Calculations on the fragmentation of gaseous SiHF2⁺ to SiF2⁺ and a neutral H atom with ωB97M-V//ωB97X-D3(BJ) (remark: not checked against measurements) yield a dissociation energy D_0 of 4.08 eV.
With ωB97M-V//ωB97X-D3(BJ), we obtain for the gas-phase dissociation GeH3(OMe)⁺ → GeH3 + OCH3⁺ (rearranged) (remark: not checked against measurements) a dissociation energy D_0 of 1.28 eV.
Calculations on gas-phase decomposition of the SiF(NH2)2⁻ anion to NH2⁻ and neutral SiF(NH2) with ωB97M-V//ωB97X-D3(BJ) (remark: not checked against measurements) yield a dissociation energy D_0 of 2.90 eV.
With ωB97M-V//ωB97X-D3(BJ), we obtain for the gas-phase dissociation Ta(O)Me3⁺ → TaMe3⁺ + O (remark: not checked against measurements) a dissociation energy D_0 of 5.14 eV.
With ωB97M-V//ωB97X-D3(BJ), we obtain for the gas-phase dissociation C5F12⁻ (much stretched) → n-C4F9⁻ + CF3 (parent molecule: perfluoropentane) (remark: not checked against measurements) a dissociation energy D_0 of 1.95 eV.
With ωB97M-V//ωB97X-D3(BJ), we obtain for the gas-phase dissociation SnH3(OMe)⁺ → SnH3⁺ + OCH3 (remark: not checked against measurements) a dissociation energy D_0 of 1.64 eV.
With ωB97M-V//ωB97X-D3(BJ), we obtain for the gas-phase dissociation MoO2(acac)2⁺ → MoO2(acac) + acac⁺ (rearranged) (acac: acetylacetonato) (remark: not checked against measurements) a dissociation energy D_0 of 3.23 eV.
Calculations on the gas-phase dissociation GaCl2(NHtBu)⁻ → GaCl(NHtBu) + Cl⁻ with ωB97M-V//ωB97X-D3(BJ) (remark: not checked against measurements) yield a dissociation energy D_0 of 1.93 eV.
Calculations on the fragmentation of gas-phase BH(OH)2⁺ to OH⁺ and neutral BH(OH) with ωB97M-V//ωB97X-D3(BJ) (remark: not checked against measurements) yield a dissociation energy D_0 of 8.23 eV.
Calculations on the fragmentation of gas-phase MnBr(CO)4⁺ to CO⁺ and neutral MnBr(CO)3 with ωB97M-V//ωB97X-D3(BJ) (remark: not checked against measurements; far from the other functionals) yield a dissociation energy D_0 of 7.84 eV.
Calculations on the fragmentation of gaseous AsOBr3⁺ to AsBr3⁺ and a neutral O atom with ωB97M-V//ωB97X-D3(BJ) (remark: not checked against measurements) yield a dissociation energy D_0 of 2.56 eV.
Calculations on the gas-phase reaction TiCl⁻ → Ti⁻ + Cl with ωB97M-V//ωB97X-D3(BJ) (remark: not checked against measurements) yield a dissociation energy D_0 of 5.44 eV.